Simulation summary

Q: What does r2SCAN+rVV10 give for the reaction O-H* + Hf(NEtMe)4 → O-Hf(NEtMe)3* + HNEtMe (Hf(NEtMe)4 = tetrakis(ethylmethylamido)hafnium) at a full inhibitor layer of (dimethylamino)trimethylsilane (bound by SiMe3(NMe2) + H* → SiC3H9* + C2H7N; 2.5 per nm²), less one molecule per cell, on amorphous HfO$_{2}$ with 6.7 OH per 100 Å² of surface (1.19 nm² supercell) (remark: one patch of a glass that a learned potential made)?
A: The reacting H-N distance at the transition state is 1.45 Å, the reacting Hf-O distance at the transition state (shorter of two) is 2.16 Å, the reacting Hf-O distance at the transition state (longer of two) is 3.49 Å, the reacting O-H distance at the transition state is 1.15 Å and the reacting Hf-N distance at the transition state is 2.25 Å.